- (2×2) phase of fcc-site O on Ir(111) at 1/4 ML coverage, surface Ir atom (bonded to 9 Ir, and to Cl of the adsorbate; 1.2 Å below the adsorbate-free surface's top heavy atom; one of 2 alike) beside intact adsorbed WOCl4, coverage 0.98 × 10¹⁴ cm⁻²: RPBE ΔSCF on r²SCAN+rVV10 geometries (remark: its lab check passed, but had no case like this; partly dissociated, with a bond stretched by over 18%; at best metastable, as a reacted form is lower; a bond of the surface opens) binding energy of the Ir 4f7/2 photoemission line (zero at the Fermi level, calibrated using one measured line) 60.53 eV, EB(Ir 4f7/2) − EB(substrate Ir 4f7/2) -0.27 eV